DFT results

[DFT-HSE06] Ga₂CS (No. 122), (100) in-plane biaxial strain of -1.2%: calculated smallest direct gap = 2.433 eV
[DFT-HSE06] CdZnGe2Bi4 (I-4), -4.5% biaxial strain in the (001) plane: volume = 32 Å³/atom
[DFT-r2SCAN] α-TiBr₃: net magnetic moment = 0.2 μB/atom
[DFT-r2SCAN] Hf₂RuRh (No. 225) (remark: without LO-TO splitting): highest zone-center phonon frequency = 171 cm-1